r2SCAN+rVV10 with HSE06 band edges run on Ti3Se4(10-10) [P63/m] on a Ga2AsP(100) [P-4m2] [zincblende (110)] substrate (remark: this method failed a lab check: a barrier's change between two metals on one substrate) finished: electron barrier height = 0.967 eV, hole barrier height = 0.793 eV
r2SCAN+rVV10 with HSE06 band edges run on BaTiO3(11-20) [R3m]/Si(110) [Fd-3m] finished: valence band offset E_v(BaTiO3) − E_v(Si) = -3.15 eV, conduction band offset E_c(BaTiO3) − E_c(Si) = -0.602 eV
r2SCAN with hybrid band edges run on amorphous Hf2Y2O7 on GaN (remark: a learned potential made the glass) finished: valence band offset (VBO, barrier for holes) = 1.30 eV
r2SCAN+rVV10 run on TaSb2(001) [C2/m] on Fe3Al(110) [Fm-3m] finished: work of separation per unit area = 3.54 J m-2, shortest interfacial contact distance = 2.40 angstrom, work function of TaSb2 minus that of Fe3Al = -1.03 eV
r2SCAN+rVV10 with HSE06 band edges run on K2SnCl6(111) [Fm-3m]/La2O2S(0001) [P-3m1] finished: valence band offset E_v(K2SnCl6) − E_v(La2O2S) = -2.44 eV, conduction band offset E_c(K2SnCl6) − E_c(La2O2S) = -2.83 eV
r2SCAN+rVV10 run on In2Au4La (space group I4/mmm) finished: W_adh with MgO(001) (DFT, r²SCAN+rVV10) = 0.59 J m-2, interfacial energy with MgO(001) (r2SCAN+rVV10) = 1.62 J m-2, ratio of work of adhesion to work of cohesion for the interface with MgO(001) (DFT, r2SCAN+rVV10) = 0.31
r2SCAN+rVV10 run on Fm-3m Ag(100) on I4/mmm Ba4Sb2O(001) (remark: this method failed a lab check: work of separation) finished: work of separation per unit area = 0.836 J m-2
r²SCAN run on TiGe2 on CdSe(0001) finished: interfacial energy = 0.532 J m-2
r2SCAN+rVV10 run on NbN(10-10) [P-6m2] on CsPbCl3(100) [Pm-3m] (remark: this method failed a lab check: work of separation) finished: work of separation per unit area = 0.433 J m-2
r²SCAN run on Lu3Si5/Ge(111) Schottky contact finished: interfacial energy = 0.303 J m-2
HSE06 with spin–orbit coupling run on In0.125Al0.75Ga0.125As/In0.5Al0.5P on GaAs(001) finished: conduction band offset E_c(In0.5Al0.5P) − E_c(In0.125Al0.75Ga0.125As) = -0.0865 eV, valence band offset E_v(In0.125Al0.75Ga0.125As) − E_v(In0.5Al0.5P) = 0.419 eV, calculated E_g(In0.125Al0.75Ga0.125As) = 1.87 eV, calculated E_g(In0.5Al0.5P) = 2.20 eV
r2SCAN+rVV10 with HSE06 band edges run on Fm-3m NaBr(100) on F-43m InAs(110) finished: valence band offset E_v(NaBr) − E_v(InAs) = -2.45 eV, conduction band offset E_c(NaBr) − E_c(InAs) = 2.60 eV
r2SCAN+rVV10 with HSE06 band edges run on 2D heterostructure WTeSe/MoTeS (remark: this method failed a lab check: barrier for holes) finished: valence band offset E_v(MoTeS) − E_v(WTeSe) = -0.769 eV
r2SCAN+rVV10 with HSE06 band edges run on TiO2(100) [P42/mnm]/AlSb(110) [F-43m] finished: valence band offset E_v(TiO2) − E_v(AlSb) = -3.01 eV, conduction band offset E_c(TiO2) − E_c(AlSb) = -1.19 eV
r2SCAN+rVV10 run on CuSe2(001) [Pnnm] on HfTe5(021) [Cmcm] finished: work of separation per unit area = 0.281 J m-2, shortest interfacial contact distance = 2.70 angstrom, work function of CuSe2 minus that of HfTe5 = 0.652 eV
r2SCAN+rVV10 run on Fd-3m LaPt2(111) on P-3m1 Sb2Te(0001) finished: work of separation per unit area = 1.94 J m-2, shortest interfacial contact distance = 2.63 angstrom, work function of LaPt2 minus that of Sb2Te = -2.01 eV
r2SCAN+rVV10 run on TaVO5(100) [Pnma] on AlInP2(100) [P-4m2] [zincblende (110)] finished: work of separation per unit area = 0.882 J m-2, shortest interfacial contact distance = 1.79 angstrom, interfacial dipole shift = 0.501 eV
r2SCAN+rVV10 with HSE06 band edges run on Cu2MgSiSe4(010) [Pmn21]/PbSe(111) [Fm-3m] finished: valence band offset E_v(Cu2MgSiSe4) − E_v(PbSe) = -1.39 eV, conduction band offset E_c(Cu2MgSiSe4) − E_c(PbSe) = 0.419 eV
r2SCAN+rVV10 run on PtCoO2(0001) [R-3m] on BaTiO3(100) [Amm2], coincidence cell 2 finished: shortest interfacial contact distance = 2.06 angstrom, interfacial dipole shift = 1.22 eV
r²SCAN run on Tl2Mg5Ba(103) (space group Immm) finished: electron work function = 3.64 eV
r2SCAN+rVV10 run on BaO(100) [Fm-3m] on C(100) [Fd-3m] finished: work of separation per unit area = 0.731 J m-2, shortest interfacial contact distance = 2.95 angstrom
r2SCAN+rVV10 run on MgCN2(11-20) [R-3m] on CdSe(11-20) [P63mc] finished: work of separation per unit area = 0.658 J m-2, shortest interfacial contact distance = 2.35 angstrom, interfacial dipole shift = -0.661 eV
r²SCAN run on NbFeSb (space group F-43m), (110) surface, no spin finished: surface energy = 2.12 J m-2
r2SCAN+rVV10 with HSE06 band edges run on Ti(10-10) [P63/mmc] on a MgO(100) [Fm-3m] substrate (remark: this method failed a lab check: a barrier's change between two metals on one substrate) finished: electron barrier height = 2.21 eV, hole barrier height = 4.49 eV